{"compound": "terbium iron borate", "space_group": "No. 152", "method": "r2SCAN+U", "hole mass (in the ab plane) [m_e]": 4.0, "hole mass (along c) [m_e]": 5.7}
{"compound": "FeInZrS3", "space_group": "No. 63", "method": "r2SCAN", "density [g/cm³]": 4.63}
{"compound": "Y3Co3In", "space_group": "Cmcm", "method": "r2SCAN", "mean Bader charge (Y) [e]": 1.49, "mean Bader charge (Co) [e]": -1.24, "mean Bader charge (In) [e]": -0.75}
{"compound": "Sr5CaBi4", "space_group": "No. 12", "method": "r2SCAN+rVV10", "volume [Å³/atom]": 39.7}